Li₃OCl (Pm3̄m) by r2SCAN meta-GGA → average volume per atom 11.4 Å3/atom
Ca₄In₃Si (calcium indium silicide) (Im3̄m) by r2SCAN meta-GGA → magnetization M 0.00 μB/atom